Si-doped InAlP2 (P-4m2, 1.4×10²¹ cm⁻³, 12.5% of In sites substituted) (ordered alloy, neutral dopants in a periodic supercell, undoped r2SCAN lattice parameters, without SOC) was studied in r2SCAN (remark: not checked against measurements), where its energy of the electron valley a fraction 0.21 from Γ toward Z, referenced to the CBM, undoped host equals 0.133 eV, its doped-minus-undoped energy of the conduction valley at 0.21 of the way from Γ to Z relative to the conduction band edge equals -0.012 eV, its energy of the R conduction valley above the CBM, undoped host equals 0.264 eV and its change in the R-point conduction valley energy measured from the band edge due to doping equals -0.109 eV.

Within r²SCAN on HSE06 geometries, vanadium on the Si site adjacent to F on the C site in 4H-SiC (4H polytype, charge +1, spin 3/2, on the hexagonal site of C and the quasi-cubic site of Si, about C1 symmetry, nucleus: Si with 4 C at 1.85 to 1.89 Å, 3.08 Å from the atom with the most spin) (remark: this charge is never the stable one; a state with opposed spins is lower; the ground state is unsure; the isotropic part lacks core polarization) is found to have an isotropic ²⁹Si hyperfine parameter A_iso of -22.4 MHz and an axial component b of the ²⁹Si hyperfine tensor (A∥ = a + 2b) of -0.73 MHz.

a short-circuited Pt(111)/wurtzite Al0.67Sc0.33N(0001)/Pt(111) capacitor (8 cation planes thick, ordered alloy with zigzag chains of the rarer cation, fcc Pt strained to fit the film, abrupt single-domain model, with Ga in place of all the outermost cations at its top interface, polarized toward the top interface) was studied in RPBE on r²SCAN+rVV10 geometries (remark: not checked against measurements), where its electric field across the film thickness (negative when opposing the polarisation) equals 2.5 MV/cm.

Within LAK on r²SCAN geometries, an O atom (bonded to 3 Ga at 1.85 to 1.89 Å) in amorphous In-Ga-Zn oxide (In:Ga:Zn = 1:3:2) (defect-free, quenched sample 6) (remark: such values missed their lab check; a learned potential made the glass) is found to have a ¹⁷O quadrupole coupling C_Q (eQV_zz/h) of 5.62 MHz.

Co on B's site in BN (F-43m) (charge +1, spin 1/2, about Cs symmetry, nucleus: B with 4 N at 1.55 to 1.56 Å, 2.65 Å from the atom with the most spin, mean of 2 alike) was studied in r²SCAN on HSE06 geometries (remark: in a test radical the isotropic part was over 25% off the all-electron value), where its a_iso(¹¹B) equals 6.21 MHz and its ¹¹B anisotropic hyperfine constant b (A∥ = a + 2b) equals 1.30 MHz.

A Ga atom (with a share of the trapped electrons; neighbours O at 1.87, 1.90 and 1.99 Å; nearest metal Ga at 2.46 Å; 4.18 Å from the defect) at interstitial H (charge -1; as a hydroxyl; nearest metals Zn at 2.4 Å, Zn at 2.5 Å, Ga at 2.6 Å, Ga at 2.8 Å and Zn at 3.0 Å) in amorphous Ga-Zn oxide (Ga:Zn = 1:1) was studied in r2SCAN (remark: not checked against measurements; a learned potential made the glass; metals trap two of the electrons; includes a lasting rearrangement of the glass; without the cell's charged background, about 0.2 eV higher per unit of positive charge; with the core hole its sign may differ), where its Ga 1s binding energy shift without final-state effects, relative to the Ga average in the defect-free film equals -0.13 eV and its defect-induced initial-state shift in the Ga 1s binding energy of the same atom equals -0.10 eV.

An O atom (bonded to H and C, and to Ti of the surface; donating an H bond to O) of intact adsorbed iPrOH on clean anatase TiO2(101) surface (at a coverage of 0.86/nm²) was studied in r²SCAN+rVV10, where its length of the O–H bond equals 0.97 Å, its length of the O–C bond equals 1.46 Å, its length of the O-Ti bond to the substrate equals 2.20 Å, its H···O distance of the donated hydrogen bond equals 2.30 Å and its height above the topmost non-hydrogen atom of the adsorbate-free surface equals 1.2 Å.

Within DD-RSH-CAM, Ba on the Al site (BaAl) in B3 AlP (remark: a charge may not be stable; a further charge may be stable; this method missed its lab check) is found to have a maximum stable charge state, q_max of 3 e.

Zn(C2H5)2* dissociation into Zn(C2H5)* and C2H5* on W(110) was studied in harmonic transition-state theory on RPBE//rev-vdW-DF2 (remark: it probably has a faster way to split), where its log10(k1/s⁻¹), forward step, T = 200 °C equals 12.8, its log10(k1/s⁻¹), forward step, T = 300 °C equals 12.7, its log10(k1/s⁻¹), forward step, T = 400 °C equals 12.7, its log10 of the reverse rate constant in s⁻¹ at 300 °C, per site at unit coverages equals 4.9 and its log10 of the reactive sticking coefficient at 300 °C equals -0.2.

Within harmonic transition-state theory on r²SCAN+rVV10//rev-vdW-DF2, the reaction MoH2Cp2* + O* → MoH2(Cp)* + cyclo[CH(O)CHCHCHCH]* on Mo(321) precovered with 10.8 O per nm² (surface cell area 1.67 nm²) (remark: the same calculation in rev-vdW-DF2 missed its lab check on clean surfaces' barriers; an adsorbate's ring lies on the surface, and has nearly left its metal; an adsorbed state may be short-lived; it may split as it lands; the barrier may be far too high, as the path may not begin at the reactant's lowest pose; the layer rearranges into a higher form than its reference, and a lower one may exist; the barrier may be too low, as DFT didn't follow the whole path; DFT didn't follow the whole path; may be too fast, as any rise to the separated fragments isn't counted) is found to have a log10 k_fwd (s⁻¹ per site, unit coverages) at 200 °C of -20.6, a log10 k_fwd (s⁻¹ per site, unit coverages) at 300 °C of -14.8 and a log10 k_fwd (s⁻¹ per site, unit coverages) at 400 °C of -10.8.

Within r²SCAN with HSE06 band edges, Cr on Si's site in Si2CN4 (Aea2) (remark: the carriers may be the host's own; a charge may not be stable; this method missed its lab check) is found to have a lowest stable charge state of -2 e.

Within ωB97M-V/SMD//B3LYP-D4, the SiH(SiH3)2-SiH3 + HO2⁻ reaction in water (Si–Si bond oxidation, silicon cluster model) (4 additional explicit water molecules, 1 M etchant, stepwise oxidation, alternative to the lowest pathway found) (remark: this method missed its lab check) is found to have a free energy of activation ΔG_act (25 °C, max. rise from reactants or any prior minimum) of 57.2 kJ mol⁻¹.